Computed values

compound  symmetry  theory  result
(110)-oriented chalcopyrite magnesium silicon arsenide surface  -  r2SCAN+rVV10  electron affinity (semilocal DFT) 3.89 eV; VBM depth below vacuum (semi-local functional) 5.32 eV
LiCu₃Ru₂O₆  C2/m  DFT (r2SCAN)  bulk modulus K 129 GPa